formula & case & functional & remark & quadrupole coupling C_Q of ⁶⁷Zn [MHz] \\
\hline
low-density amorphous InGaZnO$_4$ (4.75 g/cm³) & Zn atom (bonded to 4 O; 2.73 Å from the defect) at interstitial H (charge -1; as a hydroxyl; nearest metals Ga at 2.5 Å, Zn at 2.7 Å, In at 2.8 Å, In at 3.1 Å and In at 3.1 Å) & HSE06 on r2SCAN geometries & such values missed their lab check; a learned potential made the glass; metals trap two of the electrons, and in HSE06 such forms are almost never as stable as charge +1; includes a lasting rearrangement of the glass & -26.3 \\